{"formula": "alpha-lithium gallate", "case": "neutral oxygen-site vacancy (V_O), O-rich regime", "xc": "HSE06 hybrid DFT", "ΔEf [eV]": 5.4}
{"formula": "Ca5MnO6", "sg": "C2/m", "case": "neutral O vacancy, O-rich", "xc": "r2SCAN+U", "ΔEf [eV]": 6.6}
{"formula": "Y3PtAl3Ge2", "sg": "P-62m", "case": "neutral Al vacancy, Al-rich", "xc": "r2SCAN meta-GGA", "ΔEf [eV]": 0.9}
{"formula": "Ir₂Pr₂Li", "sg": "Immm, no. 71", "case": "neutral praseodymium-site vacancy (V_Pr), Pr-rich regime", "xc": "r2SCAN meta-GGA", "ΔEf [eV]": 3.1}
{"formula": "VO(AsO4)", "sg": "P21/c", "case": "neutral O vacancy, O-rich", "xc": "r2SCAN meta-GGA", "ΔEf [eV]": 2.1}
{"formula": "HfSnO4", "sg": "P2/c", "case": "neutral Hf vacancy, Hf-rich", "xc": "r2SCAN meta-GGA", "ΔEf [eV]": 17.1}
{"formula": "Sc₂GeTe₄", "sg": "R-3m, no. 166", "case": "neutral tellurium-site vacancy (V_Te), Te-rich regime", "xc": "r2SCAN+rVV10", "ΔEf [eV]": 2.6}
{"formula": "SnPt₂Y", "sg": "P6₃/mmc, no. 194", "case": "neutral yttrium-site vacancy (V_Y), Y-rich regime", "xc": "r2SCAN meta-GGA", "ΔEf [eV]": 5.1}
{"formula": "NbPt2Zn", "sg": "I4/mmm", "case": "neutral Nb vacancy, Nb-rich", "xc": "r2SCAN meta-GGA", "ΔEf [eV]": 0.8}
{"formula": "NaGeN", "sg": "P6₃mc, no. 186", "case": "neutral nitrogen-site vacancy (V_N), N-rich regime", "xc": "r2SCAN meta-GGA", "ΔEf [eV]": 2.8}
{"formula": "Bi₅Sr₈Br", "sg": "I-4, no. 82", "case": "neutral strontium-site vacancy (V_Sr), Sr-rich regime", "xc": "r2SCAN+rVV10", "ΔEf [eV]": 3.0}
{"formula": "diniobium carbide", "sg": "Fd-3m, no. 227", "case": "neutral carbon-site vacancy (V_C), C-rich regime", "xc": "r2SCAN meta-GGA", "ΔEf [eV]": 2.2}
{"formula": "CdMg₂Se₃", "sg": "Cmc2₁, no. 36", "case": "neutral selenium-site vacancy (V_Se), Se-rich regime", "xc": "r2SCAN+rVV10", "ΔEf [eV]": 3.5}
{"formula": "Al₂Ti₅C₃ MAX phase", "case": "neutral aluminum-site vacancy (V_Al), Al-rich regime", "xc": "r2SCAN meta-GGA", "ΔEf [eV]": 2.9}
{"formula": "HfScN₂", "sg": "R-3m, no. 166", "case": "neutral nitrogen-site vacancy (V_N), N-rich regime", "xc": "r2SCAN meta-GGA", "ΔEf [eV]": 4.4}
{"formula": "GaInAu₂", "sg": "P2₁/m, no. 11", "case": "neutral indium-site vacancy (V_In), In-rich regime", "xc": "r2SCAN meta-GGA", "ΔEf [eV]": 1.2}
{"formula": "Cs₂ZrB₂O₆", "sg": "R-3m, no. 166", "case": "neutral oxygen-site vacancy (V_O), O-rich regime", "xc": "r2SCAN meta-GGA", "ΔEf [eV]": 6.7}
{"formula": "SrBe2N2", "sg": "I4/mcm", "case": "neutral N vacancy, N-rich", "xc": "r2SCAN+rVV10", "ΔEf [eV]": 5.1}
{"formula": "Ti₆O₂N", "sg": "P-31m, no. 162", "case": "neutral nitrogen-site vacancy (V_N), N-rich regime", "xc": "r2SCAN meta-GGA", "ΔEf [eV]": 4.0}
{"formula": "BiSbTe₃", "sg": "R3m, no. 160", "case": "neutral tellurium-site vacancy (V_Te), Te-rich regime", "xc": "r2SCAN+rVV10", "ΔEf [eV]": 1.7}
{"formula": "Bi₂RhCa", "sg": "P4/nmm, no. 129", "case": "neutral bismuth-site vacancy (V_Bi), Bi-rich regime", "xc": "r2SCAN+rVV10", "ΔEf [eV]": 0.8}
{"formula": "Pd₃K₂Se₄", "sg": "Fddd, no. 70", "case": "neutral selenium-site vacancy (V_Se), Se-rich regime", "xc": "r2SCAN meta-GGA", "ΔEf [eV]": 2.1}
{"formula": "SnPbTe₂", "sg": "R-3m, no. 166", "case": "neutral tellurium-site vacancy (V_Te), Te-rich regime", "xc": "r2SCAN+rVV10", "ΔEf [eV]": 2.2}
{"formula": "Al₂CuAgS₄", "sg": "I-42m, no. 121", "case": "neutral copper-site vacancy (V_Cu), Cu-rich regime", "xc": "r2SCAN meta-GGA", "ΔEf [eV]": 0.7}